At the r²SCAN level, La2Ni2O7 in Fd-3m shows a bulk modulus of 178 GPa.

At the PET-OMat-S (machine-learned potential) level, Y2Ga4AlInN8 in Amm2 shows a bulk modulus of 138 GPa.

At the PET-OMat-S (machine-learned potential) level, Au5In in P2/m (remark: doubtful) shows a bulk modulus of 115 GPa.

At the PET-OMat-S (machine-learned potential) level, trigonal NiAuF₆ in P3, #143 shows a bulk modulus of 23 GPa.

At the rVV10 level, rhombohedral Se₇O₆F₃₀ in R3̄, #148 shows a bulk modulus of 14 GPa.

At the PET-OMat-S (machine-learned potential) level, monoclinic BiFe₂Sr₂PN in Cm, #8 shows a bulk modulus of 39 GPa.

According to r²SCAN, orthorhombic AlIn₃YN₅ in Imm2, #44 (constrained to the ScIn₃AlN₅ lattice) has a bulk modulus of 176 GPa.

According to SevenNet-l3i5 (machine-learned potential), hexagonal In₂Pu in P6/mmm, #191 (remark: not the ground state) has a bulk modulus of 263 GPa.

According to MACE-MPA-0 (machine-learned potential), orthorhombic ZnSr₂Sb₂ in Cmc2₁, #36 has a bulk modulus of 29 GPa.

At the PET-OMat-S (machine-learned potential) level, cubic VGe in P2₁3, #198 shows a bulk modulus of 149 GPa.

According to LDA, tetragonal InCs₂I₅ in P4/mmm, #123 has a bulk modulus of 14 GPa.

At the PBEsol level, hexagonal indium monoantimonide (InSb) in P6₃/mmc, #194 shows a bulk modulus of 54 GPa. As measured, InSb (F-43m) has a bulk modulus of 46.5 GPa (300 K, from single-crystal elastic constants).

According to CHGNet 0.3.0 (machine-learned potential), tetragonal ordered Mg₀.₄Cd₀.₆S in I4̄m2, #119 (constrained to the Mg₂Cd₃Se₅ lattice) has a bulk modulus of 31 GPa.

According to PET-OMat-S (machine-learned potential), orthorhombic ordered Mg₀.₇₅Zn₀.₂₅O in Cmmm, #65 (constrained to the Mg₃MnO₄ lattice) has a bulk modulus of 131 GPa.

According to PET-OMAD-S (machine-learned potential), rhombohedral Ti₂Hf₂C₃O in R3̄m, #166 (at p = 15 GPa) has a bulk modulus of 282 GPa.

At the vdW-DF-cx level, tetragonal AlAuMg₂Te₄ in I4̄2m, #121 shows a bulk modulus of 43 GPa.